DFT (r2SCAN) gives Sr2MnN3 (space group P-1) a largest spin moment within a sphere of 1.15 μB.
DFT (r2SCAN) gives Zr<sub>2</sub>PdCu intermetallic (space group Amm2, No. 38) a formation energy of -0.4 eV per atom.
r2SCAN+rVV10 predicts that the 237Np Mössbauer parameters of Cs<sub>3</sub>Ca<sub>2</sub>NpS<sub>6</sub> (cesium calcium neptunium sulfide) (space group C2/m, No. 12) has an isomer shift against NpAl2 (Np) of -20 mm/s.
r2SCAN+U+rVV10 predicts that TlIn<sub>2</sub>VCl<sub>6</sub> (thallium indium vanadium chloride) (space group P2<sub>1</sub>/c, No. 14) has a nearest neighbours (V–Cl) of 2.39 Å, a nearest neighbours (In–Cl) of 2.97 Å and a nearest neighbours (Tl–Cl) of 3.11 Å.
DFT (r2SCAN) gives GdCuIn intermetallic (space group P-62m, No. 189) an electrons per atom (filled shells, In 5s) of 1.1, a band centre from the Fermi level (filled shells, In 5s) of -5.86 eV, an electrons per atom (filled shells, In 5p) of 2.4 and a band centre from the Fermi level (filled shells, In 5p) of -2.43 eV.
r2SCAN+rVV10 predicts that Ni<sub>2</sub>RhTe<sub>6</sub> (nickel rhodium telluride) (space group P-31m, No. 162) has a bulk modulus of 53 GPa.
DFT (r2SCAN) gives MgOs<sub>2</sub>O<sub>6</sub> (magnesium osmium oxide) (space group P4<sub>2</sub>/mnm, No. 136) an energy above hull of 0.0 meV/atom, a cohesive energy of 5.47 eV/atom, a density of 8.55 g/cm³ and a formation energy with spin-orbit coupling of -1.584 eV/atom.
r2SCAN+rVV10 gives Ba<sub>3</sub>TeS<sub>2</sub> (space group P-3m1, No. 164) an elastic constant (C11) of 70.0 GPa, an elastic constant (C12) of 22.7 GPa, an elastic constant (C13) of 30.4 GPa, an elastic constant (C33) of 61.8 GPa, an elastic constant (C44) of 32.7 GPa and an elastic constant (C14) of 11.0 GPa.
r2SCAN+rVV10 gives C14H6N2O4 (space group P-1) a mean Bader charge (C) of 0.42 e, a mean Bader charge (H) of 0.26 e, a mean Bader charge (O) of -1.21 e and a mean Bader charge (N) of -1.34 e.
DFT (r2SCAN) gives La<sub>2</sub>AgZn<sub>2</sub> intermetallic (space group P4/mbm, No. 127) a mean Bader charge (La) of 1.08 e, a mean Bader charge (Ag) of -0.86 e and a mean Bader charge (Zn) of -0.65 e.
DFT (r2SCAN) predicts that RhPdAs (rhodium palladium arsenide) (space group F-43m, No. 216) has an absorption of a small sphere in water (400 to 700 nm) of 19 μm²/μm³ and an absorption of a small sphere in water (700 to 1350 nm) of 6.2 μm²/μm³.
DFT (r2SCAN) predicts that MgSn(SO<sub>4</sub>)<sub>2</sub> (space group C2/m, No. 12) has a hole mass (at 8° from c) of 1.6 m_e, a hole mass (along b) of 1.7 m_e and a hole mass (at 8° from the normal to the bc plane) of 8.1 m_e.